## interstitial C at the Σ5(310)[001] STGB in CsCl-type NiAl, 1.29 solute atoms/nm²
PBEsol + Landauer transport results
remark: the same calculation in r2SCAN missed its lab check on pure metals' clean boundaries
specific resistance added to the clean boundary's: 0.142 fΩ m²
specific resistance: 0.698 fΩ m²
mean electron reflection probability: 41.3 %
Landauer conductance per area: 0.5911 ×10¹⁵ S/m²

## a-In–Ga–Zn–O with cation ratio In:Ga:Zn = 5:1:3, O atom (bonded to 2 In and 2 Zn at 1.95 to 2.35 Å), defect-free, melt-quenched sample 4
DFT (r2SCAN) results
remark: such values missed their lab check; a learned potential made the glass
quadrupole coupling C_Q of ¹⁷O: 2.30 MHz
field-gradient asymmetry η: 0.69

## SiC (space group P6<sub>3</sub>mc), one Te atom replacing one Si atom at the (3,1)-type single Shockley SF on (0001), 4H stacking, Zhdanov numbers ordered toward the Si-polar face, net charge 0, vs. its bulk k site
r2SCAN (VASP) results
remark: not checked against measurements; a lower structure may be missing
site energy (0.9 Å from the fault's middle towards the anion face, in cubic stacking): -0.197 eV
site energy (1.6 Å from the fault's middle towards the cation face, in hexagonal stacking): -0.116 eV
site energy (3.5 Å from the fault's middle towards the anion face, in cubic stacking): -0.102 eV
site energy (4.1 Å from the fault's middle towards the cation face, in hexagonal stacking): 0.153 eV
site energy (14.2 Å from the fault's middle towards the cation face, in hexagonal stacking): 0.010 eV

## bare W(110), tetraisopropoxohafnium adsorbed on a full inhibitor layer of acetylacetone (enol) (bound by Hacac → C5H7O2* + ½ H2; 2.7 per nm²), less one molecule per cell,, 1.48 nm² cell, gas at 10 Pa
transition-state theory on r2SCAN+rVV10 results
remark: not checked against measurements; with estimated vibrations
log10 of the equilibrium fractional coverage by the intact molecule, ignoring reactions (250 °C): -4.8

## CoCl<sub>2</sub> bulk (space group R-3m), etch reaction CoCl2(s) + 2 HCOOH(g) → Co(HCOO)2(g) + 2 HCl(g)
RPBE//r2SCAN+rVV10 results
remark: only r2SCAN+rVV10 has a lab check's verdict; its electronic state is in doubt
overall reaction energy per atom removed: 1.49 eV

## iridium in place of an titanium atom in amorphous Ti<sub>47</sub>N<sub>33</sub>O<sub>20</sub>, mean value over the sites sampled
DFT (r2SCAN) results
remark: not checked against measurements; a learned potential made the glass; some hops don't start from their lowest state; sites were chosen for an easy hop of the host's atom
binding energy to a neighbouring Ti vacancy (positive if they attract): -0.28 eV
barrier to hop into a neighbouring Ti vacancy: 1.23 eV
activation energy of the vacancy hop relative to Ti's own (barrier difference less binding): 0.57 eV

## Mo (space group Im-3m), shear plane (123), shear direction [11-1], remaining stresses zero
DFT-PBEsol results
true shear stress (at 21% shear strain): 18.0 GPa
true shear stress (at 24.5% shear strain): 18.4 GPa
true shear stress (at 26.2% shear strain): 18.2 GPa
true shear stress (at 28% shear strain): 17.3 GPa

## aqueous conversion of [NbO(OH)4(H2O)]⁻ (distorted octahedral, singlet) to [NbO2(OH)2]⁻ (tetrahedral, singlet), water in the balanced reaction taken as liquid
PBE0-D3(BJ)/SMD//B3LYP-D4 with no outer waters results
remark: not checked against measurements
standard Gibbs energy change at 25 °C: -7.9 kJ/mol

## amorphous SiO<sub>2</sub> with 4.1 OH per 100 Å² of surface, reaction EtSH → SEt* + H* (by S-H scission, opening one of the surface's Si-O bonds; EtSH = ethanethiol), 10 Pa gas pressure, 1.45 nm² cell
transition-state theory on HSE06-D3(BJ)//r2SCAN+rVV10 results
remark: r2SCAN+rVV10 missed its lab check on sticking probabilities; a lower path may exist; one patch of a glass that a learned potential made; the product can fall back, so it assumes a further step that takes 1 s; the slab has a lower form; with estimated vibrations
log10 of the net rate per site in s⁻¹, ignoring competing reactions (150 °C): -14.0
log10 of the net rate per site in s⁻¹, ignoring competing reactions (250 °C): -14.0
log10 of the net rate per site in s⁻¹, ignoring competing reactions (350 °C): -13.9
log10 of the net rate per site in s⁻¹, ignoring competing reactions (450 °C): -13.9

## a-In–Ga–Zn–O with cation ratio In:Ga:Zn = 3:1:2, O atom (bonded to 3 In and 1 Ga; 3.08 Å from the defect) at an O vacancy holding one H (charge -1; as H on metal; the missing O was bonded to 2 In, 1 Ga and 1 Zn; nearest metals Ga at 1.9 Å, Zn at 1.9 Å, In at 2.1 Å, In at 2.3 Å and In at 3.7 Å)
DFT (r2SCAN) results
remark: not checked against measurements; a learned potential made the glass; metals trap two of the electrons, and in HSE06 such forms are almost never as stable as charge +1; without the cell's charged background, about 0.2 eV higher per unit of positive charge; with the core hole its sign may differ
initial-state O 1s binding-energy shift (relative to its element's mean in the defect-free film): 0.56 eV
initial-state O 1s binding-energy shift (relative to the same atom without the defect): 0.07 eV

## gas-phase reaction P(NHMe)3 → PH(NHMe)2 + HN=CH2
ωB97M-V//PBE0-D3(BJ) results
remark: not checked against measurements
activation enthalpy at 298 K (one step): 281.1 kJ/mol
Gibbs energy of activation at 298 K and 1 bar (one step): 283 kJ/mol
Gibbs energy of activation at 500 K and 1 bar (one step): 284 kJ/mol
Gibbs energy of activation at 700 K and 1 bar (one step): 285 kJ/mol

## atomic Cl adsorbed on bare NiSi(010), in the setting Pnma, whose b is the shortest axis, adsorbate density 0.89 nm^-2
RPBE results
remark: the thin slab distorts; the surface is metastable, as it has a lower form
shortest bond from adsorbate Cl to surface Si: 2.12 Å

## AlHf (space group Cmcm), exchange of a host Al atom with a neighboring Al vacancy, jump vector (1, 0.14, 0.5) in fractional coordinates, jump length 4.18 Å
DFT-PBEsol results
remark: not checked against measurements; another atom leaves its site on the way
energy barrier: 4.77 eV

## one Ni atom on a free-standing 1H-WS<sub>2</sub> monolayer with a top-bottom S vacancy pair at the closest possible separation
rev-vdW-DF2 on r2SCAN+rVV10 geometries results
remark: not checked against measurements
barrier to pass through the sheet from where it lands: 2.72 eV

## two-atom system of uncharged Kr and Tl in free space, lowest-energy electronic solution found
scalar-relativistic r2SCAN results
energy of the next electron configuration found above the lowest (0.35 Å apart): 0.46 eV
energy of the next electron configuration found above the lowest (0.4 Å apart): 0.79 eV
energy of the next electron configuration found above the lowest (0.45 Å apart): 0.54 eV
energy of the next electron configuration found above the lowest (0.6 Å apart): 0.45 eV
energy of the next electron configuration found above the lowest (0.7 Å apart): 0.39 eV
energy of the next electron configuration found above the lowest (0.8 Å apart): 0.28 eV

## bare Si0.5Ge0.5(100), with buckled dimers (p(2×2)), Cl atom (in ClMoO2; bonded to Mo) of reacted MoO2Cl2 (split into ClMoO2 (on Ge and Si) and Cl (on Si)), coverage 0.82 per nm²
PBEsol ΔSCF on r2SCAN+rVV10 geometries results
remark: its lab check passed, but had no case like this; one random arrangement of the alloy; other products may be lower; less sure, as electrons probably drifted into a level that the hole pulls down
core-level Cl 2p3/2 binding energy (from the vacuum level of the adsorbate-free surface, calibrated to one measured line): 203.95 eV

## Si-Si bond scission (Si cluster model: SiH(SiH<sub>3</sub>)<sub>2</sub>-SiH<sub>3</sub>, etchant: HF + H<sub>3</sub>O⁺, solvent: water), direct mechanism without adduct formation, not the lowest-energy route found, 3 extra explicit waters, 1 mol L⁻¹ pre-associated etchant
ωB97M-V/SMD//B3LYP-D4 results
remark: this method missed its lab check
Gibbs energy barrier at 25 °C (largest rise from the reactants or any minimum reached first): 148.2 kJ/mol

## wurtzite ZnO (space group P63mc), Mg on Zn's site next to a vacancy of Zn, charge 0, spin 1, about C1 symmetry, nucleus: O with 3 Zn at 2.00 to 2.01 Å, 3.66 Å from the atom with the most spin
r2SCAN on HSE06 geometries results
remark: in a test radical the isotropic part was over 25% off the all-electron value
isotropic ¹⁷O hyperfine coupling a: -34.2 MHz
axial ¹⁷O hyperfine coupling b (A∥ = a + 2b): -40.7 MHz

## two-atom system of uncharged Co and Rb in free space, lowest-energy electronic solution found
scalar-relativistic r2SCAN results
highest occupied orbital energy (0.6 Å apart): -3.04 eV
highest occupied orbital energy (0.7 Å apart): -2.59 eV
highest occupied orbital energy (0.8 Å apart): -3.48 eV
highest occupied orbital energy (0.9 Å apart): -5.07 eV
highest occupied orbital energy (1 Å apart): -6.38 eV
highest occupied orbital energy (1.1 Å apart): -5.64 eV

## amorphous In-Ga oxide (In:Ga = 1:1), Ga atom (bonded to 5 O; to 4 O without the defect; 2.45 Å from the defect) at interstitial H (charge -1; as a hydroxyl; nearest metals Ga at 2.4 Å, Ga at 2.5 Å, Ga at 2.5 Å, Ga at 2.8 Å and In at 2.9 Å)
DFT (r2SCAN) results
remark: such values missed their lab check; a learned potential made the glass; it may ionize in a larger cell; metals trap two of the electrons, and in HSE06 such forms are almost never as stable as charge +1; includes a lasting rearrangement of the glass
quadrupole coupling C_Q of ⁷¹Ga: -19.5 MHz
field-gradient asymmetry η: 0.51

## Gd-substituted wurtzite Al<sub>0.83</sub>Sc<sub>0.17</sub>N (4.17% cation-site substitution), cell and ions relaxed to zero stress, single Al<sub>38</sub>Sc<sub>8</sub>Gd<sub>2</sub>N<sub>48</sub> SQS cell
hybrid DFT (HSE06) results
static permittivity perpendicular to c (at fixed strain): 8.90
static permittivity along c (at fixed strain): 11.20

## solid Zr(C5Me5)(C7H15N2)(Me)2 (C7H15N2 has SMILES CCN=C[N-]C(C)(C)C), type: molecular crystal, space group: P21/c, Z (primitive): 4, model: ordered (actual crystal disordered)
PBE0-D4//rev-vdW-DF2 results
remark: the same calculation in rev-vdW-DF2 missed its lab check on differences between like compounds
static sublimation energy (no vibrations): 104.2 kJ/mol
sublimation enthalpy at 298 K (estimated as the static energy minus 2RT): 99.3 kJ/mol
D4 dispersion part of the static sublimation energy: 123.0 kJ/mol

## wurtzite Ga0.75Sc0.25N with Lu on 12.5% of the cation sites, stress-free, one quasi-random Ga30Sc12Lu6N48 cell
r2SCAN+rVV10 results
remark: not checked against measurements
electromechanical coupling kt²: 16.4 %

## tetragonal P42/nmc HfO<sub>2</sub> with Sc substituting 3.12% of the cation sites and H substituting 1.56% of the anion sites, cell and ions relaxed to zero stress, single Hf<sub>31</sub>ScO<sub>63</sub>H SQS cell
r2SCAN+rVV10 results
remark: this method missed its lab check; functionals disagree widely
mean static permittivity (at fixed strain): 76.5
lowest principal static permittivity (at fixed strain): 17.1
middle principal static permittivity (at fixed strain): 101.7
highest principal static permittivity (at fixed strain): 110.6

## pristine aluminum (111) substrate, Cl atom (bonded to Zr; one of 2 alike) of intact adsorbed ZrCl4, 0.91 nm⁻² coverage
PBEsol ΔSCF on r2SCAN+rVV10 geometries results
remark: not checked against measurements
core-level Cl 2p3/2 binding-energy shift (relative to Cl bonded to Zr in gaseous ZrCl4, after adding the adsorbate-free surface's work function): -3.56 eV

## gas-phase electron-impact dissociative ionization e + AlHI → AlH⁺ + I + 2e
PBE0-D3(BJ)//ωB97X-D3(BJ) results
remark: not checked against measurements
thermochemical threshold energy at 0 K: 10.52 eV

## the reaction TiBr4* + Si* → TiBr3* + SiBr* on Si-terminated C49-TiSi2(021) (axes a < c < b)
harmonic transition-state theory on r2SCAN+rVV10//rev-vdW-DF2 results
remark: the same calculation in rev-vdW-DF2 missed its lab check on barriers; the surface itself rearranges; the path may rise further; only an estimate, as no saddle converged
log10 of the backward rate constant in s⁻¹ (300 °C, per site at unit coverages): -1.3

## wurtzite AlN with B on 16.7% of the cation sites, with the dopants filling adjacent basal planes in turn, stress-free, Al40B8N48 cell
hybrid DFT (HSE06) results
remark: not checked against measurements
lattice constant a: 3.079 Å
lattice constant c: 4.813 Å

## Rh(C2H5)F2 adsorbed on Al/Rh-terminated RhAl(110)
optB88-vdW//rev-vdW-DF2 results
remark: the same calculation in rev-vdW-DF2 missed its lab check
formation energy (against Rh(s), CH4(g), HF(g) and H2(g)): 0.28 eV

## ZnGaInO<sub>4</sub> (space group P2/m), O-Ga pair (O<sub>i</sub>–Ga<sub>Zn</sub>), Ga and Zn arranged in rows, defect charge 0, total spin 1/2, approximate point group C1
r2SCAN on HSE06 geometries results
remark: this charge is never the stable one
net spin on all the Ga atoms: -0.01 electrons
net spin on all the In atoms: 0.00 electrons
net spin on all the O atoms: 0.99 electrons
net spin on all the Zn atoms: 0.02 electrons

## polar o-phase ZrO<sub>2</sub> with Ce on 6.25% of cation sites, the dopants occupying neighbouring cation planes one after another, perpendicular to the Pca2_1 c axis, unstrained Zr<sub>30</sub>Ce<sub>2</sub>O<sub>64</sub> supercell
hybrid DFT (HSE06) results
remark: not checked against measurements
Hill bulk modulus: 206 GPa
Hill shear modulus: 104 GPa

## SiH<sub>3</sub>Cl* → SiH<sub>3</sub>* + Cl* on the Si-terminated tetragonal MoSi<sub>2</sub>(112) surface
optB88-vdW//rev-vdW-DF2 results
remark: not checked against measurements
reaction energy (each species adsorbed separately): -1.19 eV